[r²SCAN] AlGaSiO5 (Cmc21, No. 36): density = 4.424 g/cm³, mean distance to the nearest neighbour = 1.788 Å, lattice constant a = 3.507 Å, lattice constant b = 9.470 Å, lattice constant c = 9.258 Å, mean distance from Al to its 6 nearest neighbours = 1.957 Å
[r²SCAN] BaSr2Cd6N6 (P-31m): density = 6.917 g/cm³, mean distance to the nearest neighbour = 2.401 Å, lattice constant a = 6.653 Å, lattice constant c = 6.708 Å, mean distance from Sr to its 6 nearest neighbours = 2.772 Å, mean distance from Ba to its 6 nearest neighbours = 2.806 Å
[r²SCAN] Ag2Si4BiAs5 (P1, No. 1): density = 5.333 g/cm³, mean distance to the nearest neighbour = 2.410 Å, lattice constant a = 6.939 Å, lattice constant b = 6.985 Å, lattice constant c = 7.059 Å, mean distance from As to its 4 nearest neighbours = 2.456 Å
[r²SCAN] Ti3PdPt2Ge2Si (Amm2, No. 38): density = 9.811 g/cm³, mean distance to the nearest neighbour = 2.545 Å, lattice constant a = 3.730 Å, lattice constant b = 11.27 Å, lattice constant c = 6.550 Å, mean distance from Pd to its 4 nearest neighbours = 2.486 Å